Ca2Au2PSb in P3m1 (at 2 GPa) was studied in MS2, where its calculated band-gap energy equals 0.0 eV.

Within r²SCAN, orthorhombic ScAgZrS4 in Imma, No. 74 is found to have a frequency of the lowest Γ-point optical mode (negative values denote imaginary frequencies) of 64.08 1/cm, an isotropic average of the lattice thermal conductivity tensor at room temperature of 2.368 W/m·K and a direction-averaged lattice contribution to the thermal conductivity at room temperature with every element isotopically pure of 2.376 W/m·K.

tetragonal ordered Mg0.5Zn0.5S in I-42d, No. 122 was studied in HSE (remark: doubtful: it includes the strain energy of another functional's geometry), where its formation energy per atom equals -1.2 eV atom⁻¹.

Within GGA-PBEsol, LiSnNO in R3m is found to have a Debye temperature from elastic constants of 407.6 K.